We ran PBE+D3 on an ultrathin sheet of hexagonal ordered AlSe0.5S0.5 (P63mc) (1 layer) and found that its direction-averaged hole mass mh (harmonic mean) is 2.490 m0.